{"compound": "AlInSr₃Si₂(010) surface", "space_group": "Imm2, no. 44", "system": "film thickness 7.2 Å", "method": "r2SCAN", "mean distance to the nearest neighbour [Å]": 2.869, "distance between the film's outermost nuclei [Å]": 5.544, "shortest distance between two atoms [Å]": 2.474}
{"compound": "Pd₅Pt₂Fe₂(100) surface", "space_group": "C2/m, no. 12", "system": "film thickness 8.2 Å", "method": "PBEsol", "mean distance to the nearest neighbour [Å]": 2.625, "distance between the film's outermost nuclei [Å]": 6.826, "shortest distance between two atoms [Å]": 2.595}
{"compound": "ZrHf₂N₂(112̄0) surface", "space_group": "R3m, no. 160", "system": "film thickness 11.2 Å", "method": "r2SCAN", "mean distance to the nearest neighbour [Å]": 2.154, "distance between the film's outermost nuclei [Å]": 9.634, "shortest distance between two atoms [Å]": 2.013}
{"compound": "Cu2MnSiS4", "space_group": "I-42m", "system": "(100) surface, 13.2 Å film", "method": "PBEsol", "mean distance to the nearest neighbour [Å]": 2.176, "distance between the film's outermost nuclei [Å]": 13.39, "shortest distance between two atoms [Å]": 2.063}
{"compound": "InCo₂Nb₂(101) surface", "space_group": "P4/mbm, no. 127", "system": "film thickness 8.4 Å", "method": "r2SCAN", "mean distance to the nearest neighbour [Å]": 2.467, "distance between the film's outermost nuclei [Å]": 7.465, "shortest distance between two atoms [Å]": 2.337}
{"compound": "HfTi3Ga2", "space_group": "Pmc21", "system": "(110) surface, 9.5 Å film", "method": "r2SCAN", "mean distance to the nearest neighbour [Å]": 2.621, "distance between the film's outermost nuclei [Å]": 8.325, "shortest distance between two atoms [Å]": 2.514}
{"compound": "BaIr2BAs", "space_group": "I4mm", "system": "(100) surface, 11.9 Å film", "method": "r2SCAN", "mean distance to the nearest neighbour [Å]": 2.373, "distance between the film's outermost nuclei [Å]": 11.21, "shortest distance between two atoms [Å]": 1.987}
{"compound": "YPdBC", "space_group": "P4/nmm", "system": "(100) surface, 7.4 Å film", "method": "r2SCAN", "mean distance to the nearest neighbour [Å]": 1.881, "distance between the film's outermost nuclei [Å]": 5.745, "shortest distance between two atoms [Å]": 1.428}
{"compound": "AlZnY₂(110) surface", "space_group": "P4/mmm, no. 123", "system": "film thickness 5.0 Å", "method": "r2SCAN", "mean distance to the nearest neighbour [Å]": 3.000, "distance between the film's outermost nuclei [Å]": 2.904, "shortest distance between two atoms [Å]": 2.988}
{"compound": "CoFe₅Mn₂(100) surface", "space_group": "I4mm, no. 107", "system": "film thickness 9.8 Å", "method": "PBEsol", "mean distance to the nearest neighbour [Å]": 2.381, "distance between the film's outermost nuclei [Å]": 7.929, "shortest distance between two atoms [Å]": 2.332}
{"compound": "PdPtCo₂(110) surface", "space_group": "P4/mmm, no. 123", "system": "film thickness 9.3 Å", "method": "r2SCAN", "mean distance to the nearest neighbour [Å]": 2.604, "distance between the film's outermost nuclei [Å]": 7.731, "shortest distance between two atoms [Å]": 2.557}
{"compound": "Ag₄Au₄Pd(001) surface", "space_group": "I4/mmm, no. 139", "system": "film thickness 8.0 Å", "method": "r2SCAN", "mean distance to the nearest neighbour [Å]": 2.831, "distance between the film's outermost nuclei [Å]": 6.146, "shortest distance between two atoms [Å]": 2.775}